Crystal, Method, Remark, Gate dielectric density [g/cm^3], Optical permittivity of the dielectric
a-Si0.8Ca0.2O1.8/4H-SiC stack, DFT-r2SCAN, a learned potential made the glass, 2.31, 2.23
a-Al0.6Hf0.4O1.7/4H-SiC stack, DFT-r2SCAN, a learned potential made the glass, 5.74, 3.25